orthorhombic BaGeOS2 [#40] by HSE → calculated VBM–CBM gap 4.06 eV [experiment: BaGeOS2 (orthorhombic): band gap 4.1 eV]